Computed values

When laurite (RuS2) (temperature: 600, bands: hse06, doping: 21) is calculated with Boltzmann transport at a constant relaxation time (r²SCAN's bands fitted to HSE06's, with spin-orbit coupling), the peak power factor with holes at 600 K for 10 fs is 87.0 μW/(cm K²), the peak power factor with holes at 600 K for 10 fs along the best axis is 87.0 μW/(cm K²) and the ratio of the best axis's peak power factor with holes at 600 K to the worst axis's at that doping is 1.0.
We ran Boltzmann transport at a constant relaxation time (r²SCAN's bands fitted to HSE06's, with spin-orbit coupling) on pyrite-type NiP2 (temperature: 600, bands: hse06, doping: 21) and found that its peak power factor with holes at 600 K for 10 fs is 87.4 μW/(cm K²), its peak power factor with holes at 600 K for 10 fs along the best axis is 87.4 μW/(cm K²) and its ratio of the best axis's peak power factor with holes at 600 K to the worst axis's at that doping is 1.0.
We ran Boltzmann transport at a constant relaxation time (r²SCAN's bands fitted to HSE06's, with spin-orbit coupling) on beta-Li3N (temperature: 600, bands: hse06, doping: 21) and found that its peak power factor with holes at 600 K for 10 fs is 35.3 μW/(cm K²), its peak power factor with holes at 600 K for 10 fs along the best axis is 44.5 μW/(cm K²) and its ratio of the best axis's peak power factor with holes at 600 K to the worst axis's at that doping is 2.7.
When rhombohedral Cu4Ge3O8 in No. 166 (temperature: 600, bands: hse06, doping: 21) is calculated with Boltzmann transport at a constant relaxation time (r²SCAN's bands fitted to HSE06's, with spin-orbit coupling), the peak power factor with holes at 600 K for 10 fs is 47.6 μW/(cm K²), the peak power factor with holes at 600 K for 10 fs along the best axis is 57.3 μW/(cm K²) and the ratio of the best axis's peak power factor with holes at 600 K to the worst axis's at that doping is 2.0.
We ran Boltzmann transport at a constant relaxation time (r²SCAN's bands fitted to HSE06's, with spin-orbit coupling) on alpha-CuGaO2 (temperature: 600, bands: hse06, doping: 21) and found that its peak power factor with holes at 600 K for 10 fs is 87.1 μW/(cm K²), its peak power factor with holes at 600 K for 10 fs along the best axis is 118.0 μW/(cm K²) and its ratio of the best axis's peak power factor with holes at 600 K to the worst axis's at that doping is 4.6.
We ran Boltzmann transport at a constant relaxation time (r²SCAN's bands fitted to HSE06's, with spin-orbit coupling) on tetragonal ZnAl2SnN4 in No. 82 (temperature: 600, bands: hse06, doping: 21) and found that its peak power factor with holes at 600 K for 10 fs is 80.2 μW/(cm K²), its peak power factor with holes at 600 K for 10 fs along the best axis is 85.3 μW/(cm K²) and its ratio of the best axis's peak power factor with holes at 600 K to the worst axis's at that doping is 1.2.
When cubic CsTl3Br4 in No. 221 (temperature: 600, bands: hse06, doping: 21) is calculated with Boltzmann transport at a constant relaxation time (r²SCAN's bands fitted to HSE06's, with spin-orbit coupling), the peak power factor with holes at 600 K for 10 fs is 22.6 μW/(cm K²), the peak power factor with holes at 600 K for 10 fs along the best axis is 22.6 μW/(cm K²) and the ratio of the best axis's peak power factor with holes at 600 K to the worst axis's at that doping is 1.0.